Calculated properties

compound & space group & system & method & computed minimum direct band gap [eV] \\
\hline
MgCd2Hg2Te5 & R3m & (11-20)-oriented surface, 4.6 Å thick & r2SCAN+D4 & 2.134 \\